Simulation summary

compound; space group; case; method; longest Pb bond length in the first coordination shell [Å]; out-of-plane strain normal to (001) [%]
Li2In3Sn2Pb; Pmmm; +0.75% biaxial strain in the (001) plane; PBE; 3.350; -1.132
Pb₂TiRuO₆; No. 25; biaxially strained by -1.6% in the (001) plane; PBE; 3.065; 1.916